LaSnTaO6 (space group P21/c); r2SCAN+rVV10; average volume per atom: 13.2 Å³ per atom
La4MgMo2O12 (space group P-1); r2SCAN+U; average volume per atom: 13.6 Å³ per atom